face-centered cubic platinum(110)/orthorhombic LaAsTe(001) stack by r²SCAN+rVV10 with HSE06 band edges (remark: this method failed a lab check: a barrier's change between two metals on one substrate) → n-type Schottky barrier height 0.0358 eV, p-type Schottky barrier height 0.419 eV
B1 magnesium oxide (100) deposited on cubic TbNiSb(110), coincidence cell 3 by r²SCAN+rVV10 → separation work 0.697 J/m2, minimum atom–atom distance between film and substrate 2.37 angstrom, dipole potential step across the interface -1.23 eV
tetragonal boron arsenate (100)/anti-K2NiF4-type Ca4P2O(001) heterointerface by r²SCAN+rVV10 with HSE06 band edges → band offset VBM(BAsO4) − VBM(Ca4P2O) -6.04 eV, band offset CBM(BAsO4) − CBM(Ca4P2O) -1.34 eV
I4/mmm TiAl3(101) on C2/c Y2SiO5(11-1) by r²SCAN+rVV10 (remark: this method failed a lab check: work of separation) → separation work 1.45 J/m2
F-43m InSb(110) on P21/c La2SiO5(010) by r²SCAN+rVV10 → separation work 0.730 J/m2, minimum atom–atom distance between film and substrate 2.18 angstrom, dipole potential step across the interface 1.41 eV
rhombohedral Ba2NF(0001) deposited on hexagonal tungsten diselenide (0001), coincidence cell 2 by r²SCAN+rVV10 → separation work 0.356 J/m2, minimum atom–atom distance between film and substrate 2.79 angstrom, dipole potential step across the interface -0.828 eV
bilayer with MoSTe on top of MoxW1−xSe2 (x = 0.75) by r²SCAN+rVV10 with HSE06 band edges (remark: this method failed a lab check: barrier for holes) → band offset VBM(Mo0.75W0.25Se2) − VBM(MoSTe) -0.689 eV
cubic titanium trialuminide by r²SCAN → ΔE_f -0.41 eV/atom; vs lab value: TiAl3 (I4/mmm): formation enthalpy = -34 kcal/mol